Computed values

1. Rb2TiF8 (C2/m): r²SCAN shifted to the HSE06 gap long-wavelength limit of the optical refractive index n∞ 1.45, electronic dielectric constant 2.09, refractive index at 589 nm 1.46, optical anisotropy Δn in the long-wavelength limit 0.075, birefringence Δn at 589 nm 0.080, Abbe value 56